DFT results

We ran GGA-PBEsol on Co2Ga3Mn [P4/mmm] and found that its elastic stiffness c13 is 153.6 GPa, its elastic stiffness c33 is 190.7 GPa, its elastic stiffness c44 is 120.1 GPa, its largest local magnetic moment (spin contribution) is 2.348 μ_B, its Poisson's ratio (Voigt–Reuss–Hill average) is 0.305 and its polycrystalline longitudinal elastic wave velocity v_l is 5.616 km/s. When Ti2GeN [R-3m] is calculated with GGA-PBEsol, the elastic stiffness c13 is 121.3 GPa, the elastic stiffness c33 is 296.5 GPa, the elastic stiffness c44 is 42.24 GPa, the Poisson's ratio (Voigt–Reuss–Hill average) is 0.358, the polycrystalline longitudinal elastic wave velocity v_l is 6.415 km/s and the isotropic aggregate V_S is 3.013 km/s. When AuCuPt2 [R-3m] is calculated with GGA-PBEsol, the elastic stiffness c13 is 158.6 GPa, the elastic stiffness c33 is 323.9 GPa, the elastic stiffness c44 is 39.00 GPa, the Poisson's ratio (Voigt–Reuss–Hill average) is 0.370, the polycrystalline longitudinal elastic wave velocity v_l is 4.139 km/s and the isotropic aggregate V_S is 1.880 km/s. When Sn3Br2I4 [P-3m1] is calculated with rVV10, the elastic stiffness c13 is 12.90 GPa, the elastic stiffness c33 is 23.63 GPa, the elastic stiffness c44 is 7.04 GPa and the Poisson's ratio (Voigt–Reuss–Hill average) is 0.321. When GaHfPdRu [I-4m2] is calculated with GGA-PBEsol, the elastic stiffness c13 is 164.8 GPa, the elastic stiffness c33 is 269.0 GPa, the elastic stiffness c44 is 88.39 GPa, the Poisson's ratio (Voigt–Reuss–Hill average) is 0.335, the polycrystalline longitudinal elastic wave velocity v_l is 4.889 km/s and the isotropic aggregate V_S is 2.434 km/s. When AlCCrTa [P-6m2] is calculated with GGA-PBEsol, the elastic stiffness c13 is 123.8 GPa, the elastic stiffness c33 is 315.4 GPa, the elastic stiffness c44 is 137.1 GPa, the largest local magnetic moment (spin contribution) is 0.219 μ_B, the Poisson's ratio (Voigt–Reuss–Hill average) is 0.224 and the polycrystalline longitudinal elastic wave velocity v_l is 6.304 km/s. We ran GGA-PBEsol on MgSb2Zr [P-3m1] and found that its elastic stiffness c13 is 51.90 GPa, its elastic stiffness c33 is 110.5 GPa, its elastic stiffness c44 is 57.91 GPa, its Poisson's ratio (Voigt–Reuss–Hill average) is 0.281, its polycrystalline longitudinal elastic wave velocity v_l is 4.337 km/s and its isotropic aggregate V_S is 2.395 km/s. We ran GGA-PBEsol on CsF6HgSc [P312] and found that its elastic stiffness c13 is 16.17 GPa, its elastic stiffness c33 is 23.15 GPa, its elastic stiffness c44 is 9.03 GPa and its Poisson's ratio (Voigt–Reuss–Hill average) is 0.357. When As4CaCo4La [P4/mmm] is calculated with GGA-PBEsol, the elastic stiffness c13 is 91.77 GPa, the elastic stiffness c33 is 105.9 GPa, the elastic stiffness c44 is 69.84 GPa, the largest local magnetic moment (spin contribution) is 0.665 μ_B, the Poisson's ratio (Voigt–Reuss–Hill average) is 0.295 and the polycrystalline longitudinal elastic wave velocity v_l is 4.860 km/s. We ran vdW-DF-C09 on Cl3InK [R-3] and found that its elastic stiffness c13 is 14.90 GPa, its elastic stiffness c33 is 18.41 GPa, its elastic stiffness c44 is 3.21 GPa and its Poisson's ratio (Voigt–Reuss–Hill average) is 0.416. When GaInO6W [P-42_1m] is calculated with GGA-PBEsol, the elastic stiffness c13 is 137.6 GPa, the elastic stiffness c33 is 403.3 GPa, the elastic stiffness c44 is 76.42 GPa, the Poisson's ratio (Voigt–Reuss–Hill average) is 0.313, the polycrystalline longitudinal elastic wave velocity v_l is 6.417 km/s and the isotropic aggregate V_S is 3.348 km/s. When CrPd3Pt12 [P4/mmm] is calculated with GGA-PBEsol, the elastic stiffness c13 is 224.2 GPa, the elastic stiffness c33 is 349.6 GPa, the elastic stiffness c44 is 98.50 GPa, the largest local magnetic moment (spin contribution) is 2.366 μ_B and the Poisson's ratio (Voigt–Reuss–Hill average) is 0.360. We ran GGA-PBEsol on CoF6Rh [R-3] and found that its elastic stiffness c13 is 38.81 GPa, its elastic stiffness c33 is 105.0 GPa, its elastic stiffness c44 is 57.01 GPa, its largest local magnetic moment (spin contribution) is 2.828 μ_B, its Poisson's ratio (Voigt–Reuss–Hill average) is 0.172 and its polycrystalline longitudinal elastic wave velocity v_l is 4.300 km/s. When HfMgSn2 [R-3m] is calculated with GGA-PBEsol, the elastic stiffness c13 is 40.49 GPa, the elastic stiffness c33 is 159.9 GPa, the elastic stiffness c44 is 42.74 GPa, the Poisson's ratio (Voigt–Reuss–Hill average) is 0.286, the polycrystalline longitudinal elastic wave velocity v_l is 3.936 km/s and the isotropic aggregate V_S is 2.154 km/s. When Fe2Mn3Ni3Pd2 [P4mm] is calculated with GGA-PBEsol, the elastic stiffness c13 is 169.9 GPa, the elastic stiffness c33 is 236.5 GPa, the elastic stiffness c44 is 116.4 GPa, the largest local magnetic moment (spin contribution) is 3.510 μ_B and the Poisson's ratio (Voigt–Reuss–Hill average) is 0.319. When MoO4Sn [I4_1md] is calculated with GGA-PBEsol (remark: not the ground state), the elastic stiffness c13 is 162.0 GPa, the elastic stiffness c33 is 430.6 GPa, the elastic stiffness c44 is 95.49 GPa, the largest local magnetic moment (spin contribution) is 1.152 μ_B, the Poisson's ratio (Voigt–Reuss–Hill average) is 0.317 and the polycrystalline longitudinal elastic wave velocity v_l is 7.167 km/s.